Computed values

compound	symmetry	theory	atomic volume [Å3/atom]
Ba2Zr3S8	C2/m	r2SCAN+rVV10	27.4